formula; space group; functional; volume per atom [Å³ per atom]
tetragonal B2 Co1 Fe2; P4/mbm; r²SCAN; 9
orthorhombic Lu2 O4 Sr1; Pnma; r²SCAN; 14